First-principles data

CuPdO₂ (space group No. 53) | r2SCAN+U+rVV10 | largest atomic magnetic moment 0.64 Bohr magnetons | magnetization 0.00 T | E(lowest non-FM order) − E(FM) -33 meV per magnetic atom
CaTi₅Ag (space group No. 1) | DFT (r2SCAN) (remark: the magnetic order is undecided) | largest atomic magnetic moment 0.64 Bohr magnetons | magnetization 0.00 T | magnitude of the spin polarisation P at the Fermi energy 0.00 % | E(lowest non-FM order) − E(FM) -3 meV per magnetic atom
BeB₂O₄ (space group No. 122) | hybrid DFT (HSE06) | calculated E_g (direct) 9.90 eV
LuAl3O6 (space group P21/c) | r2SCAN+rVV10 | volume per atom 9.4 Å³/atom
NiHfS₃ (space group No. 62) | r2SCAN+rVV10 | volume per atom 18.6 Å³/atom
MgV₃O₈ (space group No. 14) | r2SCAN+U | enthalpy of formation -2.52 eV/atom
RbPaN₂ (space group No. 166) | the relaxation of a second structure type (r2SCAN) | DFT energy gap change ΔE_g (initial phase → chalcopyrite) -1.55 eV | volumetric change ΔV/V upon conversion to the chalcopyrite-type phase 22.9 %
Sn4C (space group I41/a) | DFT (r2SCAN) | volume per atom 26.4 Å³/atom
Cs₃Cd₂VS₆ (space group No. 15) | hybrid DFT (HSE06) | calculated E_g (direct) 1.98 eV | calculated fundamental gap including spin–orbit effects 1.98 eV
YScZrO₅ (space group No. 14) | DFT (r2SCAN) | enthalpy of formation -3.78 eV/atom
YAu₃O₆ (space group No. 166) | DFT (r2SCAN) | volume per atom 16.8 Å³/atom
PtV₂Te₃ (space group No. 12) | r2SCAN+rVV10 | largest atomic magnetic moment 1.52 Bohr magnetons | magnetization 0.00 T | magnitude of the spin polarisation P at the Fermi energy 37 % | E(lowest non-FM order) − E(FM) -173 meV per magnetic atom
YB₃O₆ (space group No. 2) | hybrid DFT (HSE06) | calculated E_g 7.45 eV
Y2MnBBi (space group P-1) | r2SCAN+rVV10 | volume per atom 22.5 Å³/atom
Cu₂Mo₂S₅ (space group No. 4) | r2SCAN+rVV10 | magnetic moment per atom 0.00 μB/atom
Ti₅Te₆ (space group No. 12) | r2SCAN+rVV10 | calculated density 6.39 g/cc | ΔE vs. competing phases 34 meV/atom | cohesion energy 4.43 eV/atom | density of states at the Fermi level 0.47 per eV per atom
CsBi₂VO₆ (space group No. 29) | r2SCAN+rVV10 | calculated E_g (direct) 2.93 eV
AuIrO₂ (space group No. 166) | DFT (r2SCAN) | enthalpy of formation -0.43 eV/atom
Cu₄Ti₃O₈ (space group No. 10) | DFT (r2SCAN) | bulk modulus 128 GPa
Ag₃NiNbO₅ (space group No. 1) | r2SCAN+U | volume per atom 13.4 Å³/atom
LiCuVF₇ (space group No. 15) | a test of r2SCAN+U's magnetic order (no splitting calculated) (remark: not an altermagnet, but too close in energy to one to be ranked) | mean AM spin splitting at the HSE06 level 0.000 eV
Bi₂NiS₅ (space group No. 1) | r2SCAN+rVV10 | calculated density 5.81 g/cc | ΔE vs. competing phases 84 meV/atom | cohesion energy 3.54 eV/atom | density of states at the Fermi level 0.04 per eV per atom
Sr2AlRu2VO10 (space group C2) | DFT (r2SCAN) | enthalpy of formation -2.38 eV/atom
FePtInO₅ (space group No. 8) | r2SCAN+U | calculated density 8.26 g/cc | ΔE vs. competing phases 81 meV/atom
Fr₆Te₂S (space group No. 139) | r2SCAN+rVV10 | magnetic moment per atom 0.00 μB/atom
Ru2O5 (space group C2/c) | r2SCAN+U | enthalpy of formation -0.83 eV/atom
K3BSe3 (space group P21/m) | hybrid DFT (HSE06) | calculated E_g 3.10 eV
Sc2MnAlBi (space group P21) | r2SCAN+rVV10 | enthalpy of formation -0.51 eV/atom
Na₂SnO₃(13-3) surface (space group No. 15) | DFT (r2SCAN) | surface energy γ 0.81 J/m^2
NaCu₃Te₂(01-12) surface (space group No. 160) | r2SCAN+rVV10 (remark: may be polar) | surface energy γ 0.41 J/m^2
La₂NiGa₃ (space group No. 191) | DFT (r2SCAN) | magnetic moment per atom 0.00 μB/atom
Cr₃Pt₄Ga (space group No. 65) | DFT (r2SCAN) | enthalpy of formation -0.53 eV/atom